- bare (100)-oriented copper surface, surface Cu atom (bonded to 8 Cu, and to Cl of the adsorbate; level with the adsorbate-free surface's top heavy atom; one of 8 alike) beside reacted Cl2 (split into 2 × Cl (on Cu)), coverage 0.99 per nm²: r2SCAN ΔSCF on r2SCAN+rVV10 geometries (remark: other products may be lower) core-level Cu 2p3/2 binding energy (from the Fermi level, calibrated to one measured line) 932.54 eV, core-level Cu 2p3/2 binding-energy shift (relative to the substrate's own line) -0.26 eV, initial-state part of the Cu 2p3/2 shift (relative to the substrate's own line) -0.58 eV, final-state (screening) part of the Cu 2p3/2 shift (relative to the substrate's own line) 0.32 eV